Calculated properties

## Zr5Sn3N [#193], neutral Zr-site vacancy (17-fold site), 36-atom supercell
r2SCAN results
density of electronic states g(E) within roughly 0.4 eV on either side of the Fermi level: 0.524 states/eV per atom